{"formula": "3C-SiC", "sg": "F-43m", "xc": "DD-r2SCANH", "minimum direct energy gap less the fundamental gap with the dielectric-dependent hybrid DD-r²SCANH [eV]": 3.50}
{"formula": "Tl2WO6", "sg": "P321", "xc": "r2SCAN+U", "mass per unit volume [g/cm³]": 9.55, "energy relative to competing phases [meV/atom]": 36}
{"formula": "ZrAlCN", "sg": "P3m1", "xc": "r2SCAN meta-GGA", "mass per unit volume [g/cm³]": 4.88, "energy relative to competing phases [meV/atom]": 257, "atomisation energy per atom [eV per atom]": 6.48}
{"formula": "MnSc2Mo2O12", "sg": "Pbcn", "xc": "HSE06 hybrid DFT", "calculated energy gap [eV]": 1.90}
{"formula": "CsTbS2", "sg": "R-3m", "xc": "HSE06 hybrid DFT", "remark": "4f levels left out", "calculated Eg (direct) [eV]": 3.59, "calculated electronic band gap Eg with SOC included [eV]": 2.93}
{"formula": "Cs5Mo4AsO16", "sg": "P-1", "xc": "r2SCAN meta-GGA", "cell volume per atom [Å³ per atom]": 20.5}
{"formula": "TlSbSi2Se6", "sg": "C2/c", "xc": "HSE06 hybrid DFT", "calculated Eg (direct) [eV]": 2.14, "calculated electronic band gap Eg with SOC included [eV]": 1.95}
{"formula": "V3W13SnAs", "sg": "Amm2", "xc": "r2SCAN meta-GGA", "cell volume per atom [Å³ per atom]": 16.2}
{"formula": "RbKPdTeO5", "sg": "Pmmn", "xc": "r2SCAN meta-GGA", "mass per unit volume [g/cm³]": 5.35, "energy relative to competing phases [meV/atom]": 5, "atomisation energy per atom [eV per atom]": 3.79}
{"formula": "BaAcSiO3N(210) slab", "sg": "Pnma", "xc": "r2SCAN meta-GGA", "surface energy [J/m2]": 0.94}
{"formula": "ordered HfSb0.5As0.5", "sg": "P63/mmc", "xc": "r2SCAN meta-GGA", "bulk modulus K [GPa]": 121}
{"formula": "SrZnO2", "sg": "Pnma", "case": "gap: HSE06, wavelength: 589, thickness: 500", "xc": "r2SCAN meta-GGA", "calculated Kane parameter Ep for the transition across the lowest direct bandgap [eV]": 1.72}
{"formula": "Li3SiTe3", "sg": "P-3", "xc": "r2SCAN+rVV10", "magnetic moment per atom [μ_B/atom]": 0.00}
{"formula": "Rb5Gd2Sc3O10", "sg": "Cmcm", "xc": "r2SCAN+rVV10", "cell volume per atom [Å³ per atom]": 15.6}
{"formula": "Mg10(CN2)9Cl2", "sg": "P-3m1", "xc": "r2SCAN+rVV10", "mass per unit volume [g/cm³]": 2.48, "energy relative to competing phases [meV/atom]": 13, "atomisation energy per atom [eV per atom]": 5.42}
{"formula": "K4TeSe", "sg": "P4/mmm", "xc": "r2SCAN+rVV10", "⟨γ⟩_Wulff [J/m2]": 0.21, "Wulff area fraction of the main facet family [%]": 100, "flatness of the Wulff polyhedron": 1, "elongation ratio of the Wulff shape": 1.01, "Wulff shape sphericity Ψ": 0.85, "formation energy E_f of 5 nm NPs [eV per atom]": -1.163}
{"formula": "Fe2Co2GaTe", "sg": "P-6", "case": "double counting: fixed, kelvin: 600", "xc": "r2SCAN+DMFT at 600 K with a fixed double counting", "magnetic-ion contribution to the states at the poorer edge of the DMFT gap (0 if there is no gap or a wide band sets it) [%]": 0.00}
{"formula": "NbOsSb", "sg": "F-43m", "xc": "HSEsol", "calculated Eg (direct) [eV]": 2.24, "calculated electronic band gap Eg with SOC included [eV]": 0.82, "mass per unit volume [g/cm³]": 11.66, "energy relative to competing phases [meV/atom]": -151}
{"formula": "CsSc3Th2Se6", "sg": "P-3m1", "xc": "r2SCAN meta-GGA", "magnetic moment per atom [μ_B/atom]": 0.00}
{"formula": "Bi16Ge2Si10O47(O2)", "sg": "P1", "xc": "r2SCAN meta-GGA", "self-trapping energy EST of a hole [eV]": 1.50, "hole polaron level depth (ε_pol − E_VBM) [eV]": 3.03}
{"formula": "Y3Ge8(105) slab", "sg": "Immm", "xc": "r2SCAN meta-GGA", "surface energy [J/m2]": 0.75}
{"formula": "RhAuPb2", "sg": "P-3m1", "xc": "r2SCAN meta-GGA", "shear modulus G [GPa]": 26, "Young's modulus of elasticity [GPa]": 72}
{"formula": "DyAsTe", "sg": "P4/nmm", "case": "face: (0 0 1)", "xc": "r2SCAN meta-GGA", "area fraction of {001} facets in the Wulff shape [%]": 50}
{"formula": "CsRh4Pd6Zn4As4", "sg": "Cmmm", "xc": "r2SCAN+rVV10", "cell volume per atom [Å³ per atom]": 16.8}